Calculated properties

formula & symmetry & case & expt. & method & remark & result \\
\hline
SrLa3As3S & P-6m2 & - & - & GGA-PBEsol & - & lowest zone-center optical phonon frequency (negative if imaginary) 25.06 1/cm \\
cubic barium zirconium oxide & Pm$\bar{3}$m & under biaxial strain of +3% in the (001) plane & - & MACE-MPA-0 (machine-learned potential) & - & lowest zone-center optical phonon frequency (negative if imaginary) -57.30 1/cm \\
monoclinic W$_3$CoGe$_2$Si$_6$ & C2/m & - & - & SevenNet-l3i5 (machine-learned potential) & - & lowest zone-center optical phonon frequency (negative if imaginary) 70.74 1/cm \\
trigonal ordered Hg$_{0.5}$Zn$_{0.5}$S$_{0.375}$Te$_{0.625}$ & P3m1 & - & - & Stillinger-Weber (force field) & - & lowest zone-center optical phonon frequency (negative if imaginary) 18.36 1/cm \\
KScTi2O6 & I-42m & - & - & SevenNet-0 (machine-learned potential) & - & lowest zone-center optical phonon frequency (negative if imaginary) -206.1 1/cm \\
trigonal MnFe$_2$ & P$\bar{3}$m1 & -4.5% biaxial strain parallel to (0001), zero out-of-plane strain & - & r2SCAN meta-GGA & - & lowest zone-center optical phonon frequency (negative if imaginary) 169.2 1/cm \\
tetragonal ordered Mg$_{0.5}$Cd$_{0.25}$Zn$_{0.25}$O & P4/mmm & +3% biaxial strain parallel to (001), zero out-of-plane strain & - & SevenNet-l3i5 (machine-learned potential) & - & lowest zone-center optical phonon frequency (negative if imaginary) -61.08 1/cm \\
H4NF & P63mc & - & refractive index 1.315 (solid, at 589 nm, hexagonal) & GGA-PBE & - & lowest zone-center optical phonon frequency (negative if imaginary) 61.76 1/cm; mean clamped-ion dielectric constant 1.779; orientationally averaged refractive index in the long-wavelength limit 1.334; birefringence (n$_e$ − n$_o$) 0.001 \\
trigonal PtS$_2$ (platinum disulphide) & P$\bar{3}$m1 & under biaxial strain of -1.6% in the (0001) plane & - & DFT-LDA & - & lowest zone-center optical phonon frequency (negative if imaginary) 302.3 1/cm \\
tetragonal Cd$_2$ZnS$_2$Se & I$\bar{4}$m2 & - & - & PET-OMat-S (machine-learned potential) & - & lowest zone-center optical phonon frequency (negative if imaginary) 44.62 1/cm \\
hexagonal ordered AlIn$_{0.5}$Ga$_{0.5}$O$_3$ & P$\bar{6}$m2 & - & - & MACE-MPA-0 (machine-learned potential) & - & lowest zone-center optical phonon frequency (negative if imaginary) -207.7 1/cm \\
monoclinic Ti$_3$W$_3$C$_5$ & Cm & - & - & PET-OMat-S (machine-learned potential) & - & lowest zone-center optical phonon frequency (negative if imaginary) 107.7 1/cm \\
Y₂TiAlO₆ & P4/mmm, #123 & - & - & GGA-PBE & - & lowest zone-center optical phonon frequency (negative if imaginary) -113.1 1/cm \\
trigonal S (elemental sulfur) & P3$_1$21 & - & - & GGA-PBEsol & doubtful & lowest zone-center optical phonon frequency (negative if imaginary) 109.6 1/cm \\
WMoN2 & Pmm2 & - & - & GGA-PBE & - & lowest zone-center optical phonon frequency (negative if imaginary) 97.35 1/cm \\
hexagonal NbP (niobium monophosphide) & P$\bar{6}$m2 & under biaxial strain of -1.5% in the (10$\bar{1}$0) plane & - & GGA-PBEsol & - & lowest zone-center optical phonon frequency (negative if imaginary) 362.9 1/cm \\